Computed values

Calculations on the gas-phase reaction e + SnCl2(NH3) → NH3⁺ + SnCl2 + 2e with ωB97M-V//ωB97X-D3(BJ) (remark: not checked against measurements) yield a thermochemical threshold energy at 0 K of 11.03 eV.

With HSE06 on r²SCAN geometries, we obtain for a Zn atom (bonded to 5 O; 2.58 Å from the defect) at an O vacancy holding two H (charge 0; as two H on metals; the missing O was bonded to 4 In; nearest metals In at 2.1 Å, In at 2.2 Å, In at 2.2 Å, In at 2.3 Å and Zn at 3.5 Å) in amorphous In-Zn oxide (In:Zn = 1:1) (remark: such values missed their lab check; a learned potential made the glass) a quadrupole coupling C_Q of ⁶⁷Zn of -9.0 MHz.

With r²SCAN+rVV10, we obtain for NH3 adsorbed on bare amorphous InGaZnO4 (coverage 0.86 per nm², intact) (remark: one small patch, and a learned potential made the glass) a shortest bond from adsorbate N to surface Zn of 2.04 Å, a shortest hydrogen bond (N-H···O, from the adsorbate's H to the acceptor) of 1.90 Å and a largest change in N-H bond length on adsorption of 0.024 Å.

With GGA-PBEsol, we obtain for interstitial O in a stack of monoclinic ZrO2(010) between TiN(001) electrodes with 5.5 more O per nm² (2.4 Å inside the electrode from interface 1, 9.2×10¹³ per cm²) (remark: one site in one model; the defect moves or rebonds away from this site) a Bader charge of the O atom of -1.33 e.